DFT results

hybrid DFT (HSE06) run on chalcopyrite CuBSe2 (space group I-42d), +1.5% biaxial strain in the (001) plane, other dimensions held finished: calculated E_gap = 2.4 eV
DFT (r2SCAN) run on tetragonal calcium silver germanide (CaAg₂Ge₂) (space group I4/mmm, no. 139), under uniaxial strain of -2% in the [110] direction finished: average transverse strain = 0.650 %
DFT (r2SCAN) run on monoclinic NbV₂Mo intermetallic (space group C2, no. 5) finished: near-Fermi-level density of states (DOS, window half-width ≈ 0.4 eV) = 1.155 states/eV per atom, highest Gamma-point phonon wavenumber of the calculated cell = 269.7 cm^-1, energy of mixing ΔE_mix (reference states: V₃Mo and Nb₃Mo, both in space group Immm) = 47.31 meV/atom
hybrid DFT (HSE06) run on monoclinic ordered Hg₀.₇₅Mg₀.₂₅S₀.₂₅Se₀.₇₅ (space group Pm, no. 6) finished: volume = 28 Å3/atom